At the DFT-r2SCAN level, triclinic Ga$_{2}$NbO$_{5}$ (P$\bar{1}$) shows a density of 5.70 g/cm³, an energy above competing phases of 113 meV/atom and a cohesive energy of 5.54 eV/atom. According to DFT-r2SCAN, monoclinic LaSc$_{3}$O$_{6}$ (Pc) has a volume of 12 Å³ per atom. According to r2SCAN+U, cubic BiCuO$_{3}$ (Fd$\bar{3}$m) has a net moment per magnetic atom with spins free to turn of 0.00 μB. According to r2SCAN+rVV10, orthorhombic Ag$_{3}$PtSbTe$_{4}$ (Pca2$_{1}$) has a density of 8.25 g/cm³, an energy above competing phases of 53 meV/atom, a cohesive energy of 3.32 eV/atom and a states at Fermi level of 0.21 per eV per atom.